The 119Sn Mössbauer spectrum of zirconium tin selenide Zr3Sn2Se8 in C2/m, no. 12 was studied in r2SCAN+rVV10, where its isomeric shift of Sn referred to CaSnO3 or SnO2 equals 3.75 mm/s, its ΔE_Q(Sn) equals -0.70 mm/s, its V_zz at the Sn nucleus equals 8.23 ×10²¹ V/m² and its EFG asymmetry (Sn) equals 0.41. The 119Sn Mössbauer spectrum of strontium tin ruthenium oxide Sr3SnRuO7 in I4mm, no. 107 was studied in r²SCAN, where its isomeric shift of Sn referred to CaSnO3 or SnO2 equals -0.03 mm/s, its ΔE_Q(Sn) equals -0.20 mm/s, its V_zz at the Sn nucleus equals 2.45 ×10²¹ V/m² and its EFG asymmetry (Sn) equals 0.00. Within r2SCAN+rVV10, the 119Sn Mössbauer spectrum of In-Sn-Bi compound In4SnBi4 in I4/m, no. 87 is found to have an isomeric shift of Sn referred to CaSnO3 or SnO2 of 2.99 mm/s, a ΔE_Q(Sn) of 0.56 mm/s, a V_zz at the Sn nucleus of -6.74 ×10²¹ V/m² and an EFG asymmetry (Sn) of 0.00. Within r²SCAN, the 119Sn Mössbauer spectrum of Pd8Sn2Bi in Immm is found to have an isomeric shift of Sn referred to CaSnO3 or SnO2 of 1.55 mm/s, a ΔE_Q(Sn) of 0.30 mm/s, a V_zz at the Sn nucleus of 3.15 ×10²¹ V/m² and an EFG asymmetry (Sn) of 0.99. Within r2SCAN+rVV10, the 119Sn Mössbauer spectrum of CdSnSbP in Cc, no. 9 is found to have an isomeric shift of Sn referred to CaSnO3 or SnO2 of 1.82 mm/s, a ΔE_Q(Sn) of 0.10 mm/s, a V_zz at the Sn nucleus of -1.14 ×10²¹ V/m² and an EFG asymmetry (Sn) of 0.53. The 119Sn Mössbauer spectrum of titanium niobium tin antimonide TiNbSn2Sb2 in P4mm, no. 99 was studied in r²SCAN, where its isomeric shift of Sn referred to CaSnO3 or SnO2 equals 1.80 mm/s, its ΔE_Q(Sn) equals 1.29 mm/s, its V_zz at the Sn nucleus equals -15.6 ×10²¹ V/m² and its EFG asymmetry (Sn) equals 0.00. The 119Sn Mössbauer spectrum of Cu-Zn-Sn compound Cu4ZnSn in F-43m, no. 216 was studied in r²SCAN, where its isomeric shift of Sn referred to CaSnO3 or SnO2 equals 1.70 mm/s and its ΔE_Q(Sn) equals 0.00 mm/s. Within r²SCAN, the 119Sn Mössbauer spectrum of Ag14GaSn in Amm2 is found to have an isomeric shift of Sn referred to CaSnO3 or SnO2 of 2.15 mm/s. The 119Sn Mössbauer spectrum of bismuth tin chloride BiSn2Cl7 in C2/c, no. 15 was studied in r2SCAN+rVV10, where its isomeric shift of Sn referred to CaSnO3 or SnO2 equals 3.76 mm/s, its ΔE_Q(Sn) equals 1.52 mm/s, its V_zz at the Sn nucleus equals -18.1 ×10²¹ V/m² and its EFG asymmetry (Sn) equals 0.29. Within r²SCAN, the 119Sn Mössbauer spectrum of strontium tin silicide Sr5SnSi2 in I4/mcm, no. 140 is found to have an isomeric shift of Sn referred to CaSnO3 or SnO2 of 1.84 mm/s, a ΔE_Q(Sn) of 0.07 mm/s, a V_zz at the Sn nucleus of -0.85 ×10²¹ V/m² and an EFG asymmetry (Sn) of 0.00. The 119Sn Mössbauer spectrum of CuScSnSeS2 in Cmcm, no. 63 was studied in r²SCAN, where its isomeric shift of Sn referred to CaSnO3 or SnO2 equals 4.00 mm/s, its ΔE_Q(Sn) equals -0.48 mm/s, its V_zz at the Sn nucleus equals 5.72 ×10²¹ V/m² and its EFG asymmetry (Sn) equals 0.10. Within r2SCAN+rVV10, the 119Sn Mössbauer spectrum of tin arsenide Sn3As4 in P-43m, no. 215 is found to have an isomeric shift of Sn referred to CaSnO3 or SnO2 of 1.85 mm/s, a ΔE_Q(Sn) of -0.13 mm/s, a V_zz at the Sn nucleus of 1.58 ×10²¹ V/m² and an EFG asymmetry (Sn) of 0.00.